Task: estimate the HSE06 result for tetragonal La3 Sb4 Sc4 Y1 (I4mm).
Answer: density of states within about 0.4 eV of the Fermi level 0.681 states/eV per atom

Task: estimate the SOGGA result for monoclinic Pt1 Ti2 (C2/m).
Answer: density of states within about 0.4 eV of the Fermi level 0.719 states/eV per atom

Q: What does GAM give for CaAgAuIn (F-43m)?
A: The density of states within about 0.4 eV of the Fermi level is 0.417 states/eV per atom and the energy of mixing from CaAg2In and CaAu2In in the Fm-3m structure is -3.429 meV/atom.

Task: estimate the HSE06 result for trigonal Hf2 Pt9 Ti1 (P3̄m1) (-2.25% biaxial strain in the (0001) plane).
Answer: density of states within about 0.4 eV of the Fermi level 0.269 states/eV per atom, energy relative to the unstrained cell 26.71 meV/atom and mean in-plane stress, positive in tension -12.93 GPa

Q: What does r2SCAN give for trigonal Mo1 N6 Ti5 (P3̄m1)?
A: The density of states within about 0.4 eV of the Fermi level is 0.465 states/eV per atom.

Task: estimate the r2SCAN result for orthorhombic Co1 Mo1 (Pmma).
Answer: density of states within about 0.4 eV of the Fermi level 0.920 states/eV per atom

Task: estimate the PBEsol result for NbVCo10 (C2/m) (remark: doubtful).
Answer: density of states within about 0.4 eV of the Fermi level 1.208 states/eV per atom, spin polarisation near the Fermi level -31.63 %, highest zone-centre vibration of the computed cell 290.4 cm⁻¹, largest spin moment on one atom 1.268 μB and energy of mixing from VCo5 and NbCo5 in the Cmmm structure 9.167 meV/atom

Q: What does LDA give for orthorhombic Mo1 Se8 Ti1 W2 (Pmm2)?
A: The density of states within about 0.4 eV of the Fermi level is 0.361 states/eV per atom.

Q: What does HISS+SOC give for CdTa3B8 (P6/mmm) (remark: doubtful: the cell isn't fully relaxed)?
A: The density of states within about 0.4 eV of the Fermi level is 0.217 states/eV per atom.

Q: What does PBEsol give for monoclinic Ag2 Au1 Lu3 Pd6 (C2/m)?
A: The density of states within about 0.4 eV of the Fermi level is 0.316 states/eV per atom, the shear modulus (Hill average) is 56.76 GPa, the Young's modulus (Hill average) is 150.8 GPa, the highest zone-centre vibration of the computed cell is 180.7 cm⁻¹, the energy of mixing from LuPd2Ag and LuPd2Au in the P4/mmm structure is -0.836 meV/atom and the Poisson's ratio (Hill average) is 0.329.

Task: estimate the LDA (VWN) result for orthorhombic Al1 Ti5 (Cmmm).
Answer: density of states within about 0.4 eV of the Fermi level 1.325 states/eV per atom

Task: estimate the AM05 result for W4Si3C (Fmm2).
Answer: density of states within about 0.4 eV of the Fermi level 0.349 states/eV per atom

Task: estimate the r2SCAN result for orthorhombic Hg2 La1 Mg2 (Fmmm).
Answer: density of states within about 0.4 eV of the Fermi level 0.668 states/eV per atom and highest zone-centre vibration of the computed cell 261.0 cm⁻¹

Task: estimate the PBEsol result for cubic Al1 Se1 (Fm3̄m).
Answer: density of states within about 0.4 eV of the Fermi level 0.420 states/eV per atom and highest zone-centre vibration of the computed cell 178.2 cm⁻¹

Task: estimate the HSE06 result for monoclinic As6 Cd1 Ge3 Zn2 (C2).
Answer: density of states within about 0.4 eV of the Fermi level 0.049 states/eV per atom and energy of mixing from ZnGeAs2 and CdGeAs2 in the P-4m2 structure 6.155 meV/atom

Task: estimate the PBEsol result for monoclinic Ge3 P1 Ta4 (C2).
Answer: density of states within about 0.4 eV of the Fermi level 0.691 states/eV per atom, shear modulus (Hill average) 66.58 GPa, Young's modulus (Hill average) 177.9 GPa, highest zone-centre vibration of the computed cell 365.2 cm⁻¹, Poisson's ratio (Hill average) 0.336 and longitudinal speed of sound in a polycrystal 4.758 km/s

Q: What does PBEsol give for Sc2ZrPd2Pt (Immm)?
A: The density of states within about 0.4 eV of the Fermi level is 0.558 states/eV per atom and the highest zone-centre vibration of the computed cell is 234.6 cm⁻¹.

Q: What does LDA give for orthorhombic Ni3 Zr1 (Fmmm)?
A: The density of states within about 0.4 eV of the Fermi level is 0.898 states/eV per atom.

Task: estimate the r2SCAN result for Ru3IrGa4 (Im-3m).
Answer: density of states within about 0.4 eV of the Fermi level 0.658 states/eV per atom

Q: What does HSE06 give for triclinic Al1 O1 S3 W1 (P1̄) (remark: doubtful: a missing or small moment may come from starting with too little spin, or none)?
A: The density of states within about 0.4 eV of the Fermi level is 0.248 states/eV per atom.

Q: What does HSE06 give for monoclinic Ca3 O4 Ta1 (P2/c)?
A: The density of states within about 0.4 eV of the Fermi level is 0.090 states/eV per atom.

Q: What does r2SCAN give for tetragonal ordered Fe₂Sb₀.₇₅As₀.₂₅ (I4mm)?
A: The density of states within about 0.4 eV of the Fermi level is 0.487 states/eV per atom, the spin polarisation near the Fermi level is -27.31 %, the highest zone-centre vibration of the computed cell is 290.9 cm⁻¹, the largest spin moment on one atom is 2.943 μB and the energy of mixing from Fe2As and Fe2Sb in the P4/nmm structure is 18.40 meV/atom.

Task: estimate the PBEsol result for Pd9AlIn2 (Immm).
Answer: density of states within about 0.4 eV of the Fermi level 0.557 states/eV per atom

Q: What does LDA give for Ir3Si2 (C2/m)?
A: The density of states within about 0.4 eV of the Fermi level is 0.228 states/eV per atom.

Q: What does PBEsol give for WMoGe4 (P4/mmm)?
A: The density of states within about 0.4 eV of the Fermi level is 0.261 states/eV per atom.

Q: What does LDA give for HfTaPt4 (Cmmm)?
A: The density of states within about 0.4 eV of the Fermi level is 0.402 states/eV per atom.

Q: What does rev-vdW-DF2 give for B2 CuPd?
A: The density of states within about 0.4 eV of the Fermi level is 1.167 states/eV per atom.

Q: What does r2SCAN+SOC give for orthorhombic C2 N4 Nb1 Zr5 (Amm2)?
A: The density of states within about 0.4 eV of the Fermi level is 0.500 states/eV per atom.

Q: What does r2SCAN+D3(BJ)-ATM give for tetragonal Ga3 Mg2 Si1 Y6 (I4mm)?
A: The density of states within about 0.4 eV of the Fermi level is 0.593 states/eV per atom and the energy of mixing from MgY3Ga2 and MgY3Si2 in the P4/mmm structure is 0.097 meV/atom.

Task: estimate the PBEsol result for rutile FeO₂ (remark: not the ground state; doubtful).
Answer: density of states within about 0.4 eV of the Fermi level 0.910 states/eV per atom and highest zone-centre vibration of the computed cell 787.1 cm⁻¹

Q: What does r2SCAN give for monoclinic P1 Se2 Zr2 (C2/m)?
A: The density of states within about 0.4 eV of the Fermi level is 0.306 states/eV per atom.

Task: estimate the r2SCAN result for cubic B1 C1 Sc6 Sn2 (Fm3̄m).
Answer: density of states within about 0.4 eV of the Fermi level 0.344 states/eV per atom, shear modulus (Hill average) 81.86 GPa, Young's modulus (Hill average) 191.9 GPa, highest zone-centre vibration of the computed cell 559.1 cm⁻¹, energy of mixing from Sc3BSn and Sc3CSn in the Pm-3m structure -7.338 meV/atom and Poisson's ratio (Hill average) 0.172